Simulation summary

When Mn2AlIrO6 (space group R3) is calculated with r2SCAN+U, the largest atomic moment is 3.93 μB, the magnetisation is 0.90 T, the size of the spin polarisation at Fermi level is 100 % and the lead of parallel spins over the best other order is 50 meV per magnetic atom.